Computed values

[DFT-HSE06] O-vacancy center (2 adjacent O exchanged for 2 N) near the interface in model 2 of the all-amorphous SiO₂-on-InGaZnO₄ heterostructure, d_int = 0.5 Å (in a-InGaZnO₄, from interface #2) (remark: one site in one model; shallow levels aren't counted; the defect moves or rebonds away from this site; includes a wider rearrangement of the stack): most stable defect charge state with the Fermi energy at the amorphous InGaZnO₄ valence-band edge = 4 e, defect charge state with the Fermi level at the conduction band edge of amorphous InGaZnO₄ = 0.00 e